Calculated properties

Compound	Symmetry	Case	Functional	Remark	Ionization energy [eV]
Sb4S3Te3	C2/m, No. 12	(010) slab, 8.1 Å thick film	LDA	-	5.07
anatase HfO2	-	(001) slab, 10.6 Å thick film	HSE06	-	6.94
scandium aluminum indium nitride (Sc4AlInN6)	C2/m, No. 12	(010) slab, 14.1 Å thick film	PBE	-	3.41
InGaS2	R3m	sheet, 3 layers	PBE0@PBE	doubtful	6.12